Compound; System; Method; Shortest bond from adsorbate Hf to surface O [Å]; Shortest hydrogen bond (O-H···Cl, from the surface's H to the acceptor) [Å]; Largest change in Hf-Cl bond length on adsorption [Å]
HfCl4 adsorbed on α-quartz SiO2(10-10) with 7.6 vicinal silanols per nm²; adsorbed as the whole molecule, 0.76 per square nanometre; r2SCAN+rVV10; 2.29; 2.14; 0.086